Computed values

BiNO4 in Aem2, orthorhombic, freestanding sheet, 1 layer | r2SCAN+D3(BJ) | valence band maximum below the vacuum level: 8.58 eV
SnTeS4 in Pmn21, orthorhombic, freestanding sheet, 4 layers | TASK | valence band maximum below the vacuum level: 6.08 eV